DFT results

crystal	symmetry	system	method	remark	result
S substituting for Al at the coincidence θ-CuAl2–TaN interface (Al-terminated CuAl2(001), Ta-terminated WC-type TaN(0001))	-	areal solute density 1/1.08 nm⁻², commensurate 3:15 surface cells, θ = 15°, ε(TaN) = 0.1%, -3.7%	GGA-PBEsol	the same calculation in r2SCAN missed its lab check; an idealized interface, with no sites tried inside the TaN; the conductor would break within itself first; the fracture surfaces are metastable	Δ(2γ_int) per solute atom in the Rice-Wang model, solute on the TaN fracture surface (negative = embrittling) -2.96 eV
adsorbed tantalum cluster of 4 atoms on single-layer MoSe2	-	non-reacted adsorption configuration	HSE06+D3(BJ)//r²SCAN+rVV10	the same calculation in r2SCAN+rVV10 missed its lab check; rests on an intact structure that is metastable against reacting with the surface; the program warned about an electronic state; the flat form isn't level	energy of the heaped or upright form relative to the flat-lying form -1.36 eV
amorphous gallium zinc oxide with an atomic Ga:Zn ratio of 1:2	-	O atom (bonded to 3 Ga and 1 Zn at 1.88 to 2.14 Å), no defects, quench #6	r²SCAN with semicore states	such values missed their lab check; a learned potential made the glass; the sign means little, as η is near 1	¹⁷O quadrupolar coupling constant C_Q -2.55 MHz
hydroxylated m-HfO2(-111) with terminal and bridging OH coverages of 2.3 and 2.3 nm⁻²	-	Cl atom (bonded to Hf of the surface) of intact adsorbed SOCl2, at a coverage of 0.76/nm²	HSE06 ΔSCF on r²SCAN+rVV10 geometries	its lab check passed, but had no case like this; partly dissociated, with a bond stretched by over 18%; at best metastable, as a reacted form is lower	binding energy E_b of the chlorine 2p3/2 level with respect to the vacuum level of the surface without adsorbates (calibrated to one measured line) 203.15 eV
H-terminated Si0.5Ge0.5(100)-(2×1) with one H per dimer atom	-	etch step (*Ge)(*Si)(*SiH)Ge(OH) + H2O(g) + H2O(g) → (*Si)(*SiH)Ge(OH)2 + *GeH + H2O(g) (H2O breaking the Ge-Ge back bond, with a second H2O as the proton's relay), Ge with O at 1.81 Å, Si at 2.40 and 2.47 Å and Ge at 2.45 Å in the initial state, 2.45 Å bond ruptured, 1.22 nm² per cell	r²SCAN+rVV10	one random arrangement of the alloy	Ge-O distance at the transition state (a bond that the reaction forms) 1.85 Å; O-H distance at the transition state (a bond that the reaction forms) 1.03 Å; Ge-H distance at the transition state (a bond that the reaction forms) 1.77 Å; transition-state O-H bond length, shorter of the two bonds broken 1.28 Å; transition-state O-H bond length, longer of the two bonds broken 1.46 Å; scissile Ge–Ge bond length in the transition-state geometry 3.33 Å
one Cd atom on free-standing monolayer 1T-TiS2 with two S vacancies, one in each face and as close as they can be	-	-	rev-vdW-DF2 on r²SCAN+rVV10 geometries	not checked against measurements; the empty opening is metastable; assumes that the spin changes freely	out-of-plane migration barrier through the layer from the landing site 1.67 eV
cassiterite (SnO2)	-	vacancy–zinc complex (V_O–Zn_Sn), most stable configuration of each charge state	HSE06 hybrid DFT	the supercell may bias an open shell's anisotropy; a charge isn't stable at this strain; not checked against measurements	formation energy at -2% (001) biaxial strain relative to the unstrained crystal, charge state +1, Fermi level at the valence band maximum 20 meV
amorphous gallium zinc oxide with an atomic Ga:Zn ratio of 2:1	-	O atom (bonded to 3 Ga; 2.79 Å from the defect) (the lower in coupling of 2 such) at an O vacancy with two H 3.4 and 5.8 Å away (charge +2; as one H on metal and a hydroxyl; the missing O was bonded to 2 Ga and 1 Zn; the metals nearest to the vacant site are Ga at 1.7 Å, Ga at 2.0 Å, Zn at 2.2 Å, Ga at 3.3 Å and Zn at 3.4 Å)	HSE06 on r²SCAN geometries	such values missed their lab check; a learned potential made the glass; includes a lasting rearrangement of the glass	¹⁷O quadrupolar coupling constant C_Q 5.73 MHz
magnesium oxide MgO	Fm-3m	titanium–boron complex (Ti_Mg–B_Mg), q = +3, point group Cs	PBEsol at r²SCAN's lattice	-	average distance between the defect B atom and 3 neighboring O atoms 1.412 Å
dissociation of adsorbed HN(CH3)2 into adsorbed N(CH3)2 and H on Pt(111)	-	-	harmonic transition-state theory on rev-vdW-DF2	this method missed its lab check on barriers	log10 of the forward rate constant in s⁻¹ at 200 °C 2.6; log10 of the forward rate constant in s⁻¹ at 300 °C 4.5; log10 of the forward rate constant in s⁻¹ at 400 °C 5.9; log10 k_b (s⁻¹ per site, unit coverages) at 300 °C 8.8; log₁₀ of the surface reaction probability per collision from the gas phase at 300 °C -0.4
the gas-phase protolysis MoO2(OH)Br + H2O → MoO2(OH)2 + HBr	-	-	PW6B95-D3(BJ)//ωB97X-D3(BJ)	the same calculation in ωB97M-V missed its lab check on transition metals' reaction enthalpies	ΔH of reaction at 298 K 31.6 kJ/mol
Al(CH3)3* dissociation to Al(CH3)2* and CH3* on the Al-terminated Al3Ta(110) surface at a precoverage of 15.1 F nm⁻²	-	1.4 nm² surface supercell	harmonic transition-state theory on RPBE//rev-vdW-DF2	the layer has a lower arrangement that the search missed; the surface itself rearranges; counts from the reactant's rearranged layer; the top may be too high, as its layer is in a higher form than the reactant's; the search may have missed a lower arrangement of the layer; may include a further rebuilding of the surface; the path may rise further; any barrier to entering the layer is left out; only an estimate, as no saddle converged; may be too fast, as any rise to the separated fragments isn't counted	log10(s_r) at 300 °C, with s_r the reactive sticking coefficient without blocking by the layer -9.1
bare tetragonal SrTiO3(001), TiO2-ended	-	ordered monolayer of the phosphonic acid C4H11O3P (R-PO(OH)2 → RPO3H* + H*, R = butyl, H* on a surface anion), Γ = 4.95 molecules nm⁻², 3/cell	optB88-vdW on rev-vdW-DF2 geometries	not checked against measurements; a proton has passed between the heads, so the equation gives their average form	energy change per molecule on reaction of the gas with the uncoated surface (negative if energy is released) -2.97 eV
diamond cubic Si	-	manganese–gold complex (Mn_i–Au_Si), charge +1, spin 3/2, about C3v symmetry, nucleus: Si with 4 Si at 2.35 to 2.37 Å, 6.08 Å from the atom with the most spin, mean of 6 alike	r²SCAN on HSE06 geometries	may be spin-contaminated; sensitive to the k-mesh; the isotropic part lacks core polarization	²⁹Si isotropic hf coupling (A_xx + A_yy + A_zz)/3 5.13 MHz; silicon-29 dipolar hyperfine coupling constant (A∥ − A_iso)/2 1.16 MHz
gas-phase dissociation MgCpPh → MgCp + Ph	-	-	B2GP-PLYP-D3(BJ)//ωB97X-D3(BJ)	not checked against measurements	bond dissociation energy (BDE) at 0 K 3.21 eV
α-AlF3(01-12) at its sixfold-coordinated site	-	ligand transfer F* + TiCl4 → Cl* + TiFCl3, which hands Cl to a top Al atom (originally bonded to 6 F; already with 2 Cl in place of as many F), surface unit cell of 1.92 nm²	r²SCAN+rVV10	not checked against measurements; the ligand ends on another atom	energy of reaction between the separated reactants and the separated products 0.15 eV
clean GaN(10-10)	-	ordered monolayer of the phosphonic acid C11H26NO3P (R-PO(OH)2 → RPO3H* + H*, R = 11-aminoundecyl, H* on a surface anion), Γ = 4.06 molecules nm⁻², 2/cell	rev-vdW-DF2	this kind of calculation missed its lab check; such changes were mostly too negative; protons moved, so the layer isn't quite the equation's product	work function shift relative to the uncoated surface, from the vacuum potential step in the absence of band bending 0.26 eV
Hf(NEtMe)4 adsorbed on fluorinated bixbyite Y2O3(111), with 3.1 bridging F per nm²	-	coverage 0.52 per nm², intact	r²SCAN+rVV10	-	shortest N-Y bond length between adsorbate and surface 2.58 Å; shortest Hf-O bond length between adsorbate and surface 2.18 Å; largest change in d(Hf–N) from the free to the adsorbed molecule 0.129 Å; largest change in d(C–N) from the free to the adsorbed molecule 0.026 Å; largest change in C–C bond distance upon adsorption -0.011 Å
amorphous indium gallium oxide with an atomic In:Ga ratio of 1:5	-	O atom (neighbours Ga at 1.85 Å (which has 4 O), Ga at 1.93 Å (5 O), Ga at 1.96 Å (5 O)), pristine, quenched model 1, 1 eV broadening, energies calibrated against the measured ZnO peak	r²SCAN with half a core hole	such values missed their lab check; a learned potential made the glass	X-ray absorption onset E_onset at the O K edge (0.25 Mb criterion) 532.85 eV; center of gravity of the O K-edge absorption from 528 to 548 eV 539.51 eV; O K-edge XAS peak position (1st of 3 peaks) 534.6 eV; energy of the 2nd of 3 maxima in the oxygen K-edge X-ray absorption spectrum 541.9 eV; energy of the 3rd of 3 absorption maxima at the oxygen K edge 544.1 eV
clean (010) facet of β-Ga2O3	-	reaction GaCl3(DME)* + 3 H* (on O) → Ga vacancy holding 3 H + GaCl3(DME)(g) (DME = 1,2-dimethoxyethane) at a top Ga atom (originally bonded to 3 O), surface unit cell of 1.37 nm²	rev-vdW-DF2//r²SCAN+rVV10	not checked against measurements; a state may be metastable; the surface is metastable, as it has a lower form	etch product desorption energy 3.06 eV
α-cristobalite SiO2(101) surface with 4.9 single silanol groups/nm²	-	reaction O-B(OiPr)2* + H2O → O-B(OH)(OiPr)* + iPrOH (co-reactant's ligand exchange; following O-H* + B(OiPr)3 → O-B(OiPr)2* + iPrOH; the grafted B is bonded to one O of the surface), 1.63 nm² surface cell	RPBE//r²SCAN+rVV10	r2SCAN+rVV10 missed its lab check on barriers	ΔE‡ relative to the adsorbed reactants 0.82 eV; saddle-point energy relative to the reactant asymptote 0.64 eV; ΔE‡_rev (adsorbed products → TS) 0.87 eV; maximum rise in energy from any state to a later one on the full reaction and desorption profile 0.82 eV
4H-SiC	P6_3mc	cadmium substitutional on silicon, 4H polytype, charge -1, spin 1/2, on the hexagonal site of Si, about C1 symmetry, nucleus: Si with 4 C at 1.84 to 1.89 Å, 1.84 Å from the atom with the most spin, mean of 2 alike	HSE06 hybrid DFT	the isotropic part lacks core polarization	²⁹Si isotropic hf coupling (A_xx + A_yy + A_zz)/3 23.3 MHz; silicon-29 dipolar hyperfine coupling constant (A∥ − A_iso)/2 -0.28 MHz
P on Ge's site with added H near the interface of pseudomorphic Si0.5Ge0.5 on Si(001)	-	within Si0.5Ge0.5, 3.5 Å from interface no. 1	HSE06 hybrid DFT	one site in one model; one charge is only metastable; the passivant doesn't stay bonded at the defect; this method missed its lab check	E(+2/+1) − E_V, with E_V of Si0.5Ge0.5 -0.04 eV; E(+2/0) − E_V, with E_V of Si0.5Ge0.5 -0.18 eV; E(+1/0) − E_V, with E_V of Si0.5Ge0.5 -0.32 eV
reaction Rh(C2H4)2(Cp)* → Rh(cyclo[CCHCHCHCH])(C2H4)2* + H* on Rh(211) precovered with 1.7 (Cp) per nm²	-	1.78 nm² surface supercell	r²SCAN+rVV10//rev-vdW-DF2	the same calculation in rev-vdW-DF2 missed its lab check on clean surfaces' barriers; the layer rearranges into a higher form than its reference, and a lower one may exist; the search may have missed a lower arrangement of the layer; the clean surface was searched harder than the layer; the slab's lower magnetic state isn't used; the clean surface's value is doubtful	ΔE_TS relative to the clean surface (gas-phase reference for both) 0.53 eV